Computed values

r2SCAN predicts that Mg substituting for Fe in FeF3 (space group I41/amd) (1 in 8) has a substitutional energy of -1.36 eV.
PET-OMAD-S (machine-learned potential) gives SrRh2Sn2 (space group P4/nmm, tetragonal) a GH of 29.64 GPa, a Hill Young's modulus EH of 80.84 GPa, a single-crystal elastic constant C11 of 132.8 GPa, a single-crystal elastic constant C12 of 77.24 GPa, a single-crystal elastic constant C13 of 81.68 GPa and a single-crystal elastic constant C33 of 145.3 GPa.
HSE06 gives Ba2IrBiO6 (space group P-1, triclinic) (remark: doubtful) a theoretical band gap of 1.00 eV.
r2SCAN+D3(BJ) predicts that a sheet of Cu2HfSe3 (space group P21/m, monoclinic) (1-layer slab) has an electron effective mass of 0.31 m0.
LDA gives Co substituting for P (site 2 of 2) in CdP2 (space group Pna21) (1 in 16) (remark: doubtful: it includes the strain energy of another functional's geometry) a substitutional energy of 2.60 eV.
HSE06 gives a (010)-oriented surface of Pb2FeBiO6 (space group C2/m, monoclinic) (8.5 Å thick) (remark: not the ground state) an ionisation energy of 6.41 eV.
r2SCAN gives Pt4CuSe8 (space group R-3m) a lattice parameter a of 7.414 Å and a c of 17.92 Å.
PBEsol gives Hf3Zr2C4N (space group R-3m, rhombohedral) a density of states N(E) averaged over approximately EF ± 0.4 eV of 0.178 states/eV per atom.